We ran HSEsol on Ir4PtAl5 (P4/mmm) and found that its density of states within about 0.2 eV of the Fermi energy is 0.117 states/eV per atom.
When NbCu (Pmmn, #59) is calculated with DFT (PBEsol), the bulk modulus K is 174 GPa.
We ran PET-OMat-S (machine-learned potential) on Zr3ScFe2Pd2 (I4mm, #107) (remark: doubtful: it relaxed to a cell whose proportions differ from the given one's by over 8%) and found that its V/N is 17.1 Å³ per atom.
We ran DFT (r2SCAN) on Al3AsSb2 (Imm2, #44) and found that its directional harmonic mean hole mass ⟨1/mh*⟩⁻¹ is 0.225 m_0.
When Sc2Ti4O11 (C2/m, #12) is calculated with optPBE-vdW, the formation energy per atom is -3.35 eV per atom.
We ran DFT (PBEsol) on SrGeSeO6 (P312, #149) (in the unit cell of SrGeTeO6) and found that its calculated minimum vertical band gap is 2.324 eV.
We ran DFT (r2SCAN) on Nb2FePtSn2 (I-42d, #122) (remark: doubtful) and found that its electron effective mass is 0.29 m_0.
As measured, GdAlO3 (perovskite, Pnma) has a formation enthalpy of -1785 kJ/mol (298 K). We ran SevenNet-0 (machine-learned potential) on GdAlO3 (R-3c) and found that its formation energy per atom is -3.30 eV per atom.